Calculated properties

RhCo₂ in #227, substitutional palladium on the rhodium site, 1/8 substitution by PBEsol+DMFT => largest long-lived d-shell local moment in the paramagnetic state 0.944 Bohr magnetons, max. d-shell μ_inst 1.667 Bohr magnetons
Mo₂VReTe₈ in #44 by PBEsol+DMFT => largest long-lived d-shell local moment in the paramagnetic state 0.070 Bohr magnetons, max. d-shell μ_inst 1.913 Bohr magnetons
(001)-oriented FeIr₂ surface in #12, d_slab = 12.1 Å by PBEsol+DMFT (remark: not the ground state) => largest long-lived d-shell local moment in the paramagnetic state 2.447 Bohr magnetons, max. d-shell μ_inst 2.748 Bohr magnetons
Y₂Re₃NiSi₄ in #115 by PBEsol+DMFT => largest long-lived d-shell local moment in the paramagnetic state 0.011 Bohr magnetons, max. d-shell μ_inst 1.008 Bohr magnetons, quasiparticle mass enhancement factor m*/m_b 1.014
Co₆Ga₅Ge in #65, neutral vacant gallium site (site 1 of 3), 36-site supercell by PBEsol+DMFT => largest long-lived d-shell local moment in the paramagnetic state 0.244 Bohr magnetons, max. d-shell μ_inst 1.393 Bohr magnetons
W₄MoO₁₂ in #139, neutral interstitial oxygen, 34-site supercell by PBEsol+DMFT => largest long-lived d-shell local moment in the paramagnetic state 1.606 Bohr magnetons, max. d-shell μ_inst 2.046 Bohr magnetons
Ga2V2O7 in C2/m, (010) surface, 8.5 Å film by PBEsol+DMFT => largest long-lived d-shell local moment in the paramagnetic state 0.768 Bohr magnetons, max. d-shell μ_inst 1.606 Bohr magnetons, quasiparticle mass enhancement factor m*/m_b 2.468
MnFe₃Co₂ in #65 by PBEsol+DMFT => largest long-lived d-shell local moment in the paramagnetic state 2.815 Bohr magnetons, max. d-shell μ_inst 3.178 Bohr magnetons
MnNi₂Zn in #225 by PBEsol+DMFT => largest long-lived d-shell local moment in the paramagnetic state 3.507 Bohr magnetons, max. d-shell μ_inst 3.655 Bohr magnetons
SrLaCo in #63 by PBEsol+DMFT => largest long-lived d-shell local moment in the paramagnetic state 0.347 Bohr magnetons, max. d-shell μ_inst 1.483 Bohr magnetons, quasiparticle mass enhancement factor m*/m_b 1.346
La₂HfRuAs₂O₂ in #115 by PBEsol+DMFT => largest long-lived d-shell local moment in the paramagnetic state 0.196 Bohr magnetons, max. d-shell μ_inst 1.528 Bohr magnetons, quasiparticle mass enhancement factor m*/m_b 1.173
Ni₂PTe₂ in #194, substitutional iron on the nickel site, 1/12 substitution by PBEsol+DMFT => largest long-lived d-shell local moment in the paramagnetic state 0.250 Bohr magnetons, max. d-shell μ_inst 1.639 Bohr magnetons
Mo₃MnGa₂C₂ in #156 by PBEsol+DMFT => largest long-lived d-shell local moment in the paramagnetic state 1.816 Bohr magnetons, max. d-shell μ_inst 2.556 Bohr magnetons
Sc5Co in C2/m by PBEsol+DMFT => largest long-lived d-shell local moment in the paramagnetic state 0.213 Bohr magnetons, max. d-shell μ_inst 1.433 Bohr magnetons, quasiparticle mass enhancement factor m*/m_b 1.057
Fe₄Pt₃Ni₅ in #6, neutral vacant nickel site (site 3 of 3), 24-site supercell by PBEsol+DMFT => largest long-lived d-shell local moment in the paramagnetic state 2.547 Bohr magnetons, max. d-shell μ_inst 2.780 Bohr magnetons
Fe₄Ge, (110) thin film, ca. 9 Å thick, outermost iron exchanged for cobalt by PBEsol+DMFT => largest long-lived d-shell local moment in the paramagnetic state 2.163 Bohr magnetons, max. d-shell μ_inst 2.525 Bohr magnetons